DFT results

At the r2SCAN+U level, Ba2CoTcO6 (space group Fm-3m) shows a magnetic moment of 0.2 μB per atom.
According to r2SCAN+rVV10, LiAg2PS4 (space group I222) has a magnetic moment of 0.0 μB per atom.
According to r²SCAN, LaAl (space group Cmcm, orthorhombic) has a volume of 27 Å³ per atom.
At the r2SCAN+U level, CrGeNbO6 (space group P4_2nm, tetragonal) shows a formation energy of -2.5 eV per atom.